DFT results

PBEsol run on ZnO [P6₃mc, hexagonal], (112̄0) plane strained biaxially by +1%, remaining dimensions unchanged finished: calculated minimum direct band gap = 0.574 eV [observed: unstrained ZnO (wurtzite, P63mc): band gap 3.2 eV]
HSE06 run on cubic PbF₂ finished: calculated band gap = 5.7 eV [observed: band gap 5.0 eV (CaF2 type, approximate)]
r2SCAN+D3(BJ) run on stibnite Sb₂S₃ [Pnma, orthorhombic], (001) plane strained biaxially by +4.5%, remaining dimensions unchanged (remark: without LO-TO splitting) finished: ω_max(Γ) = 344 cm-1
BLYP+D3(BJ)+SOC run on LiCdIrH₆ [F4̄3m, cubic] finished: m_e* = 0.60 m₀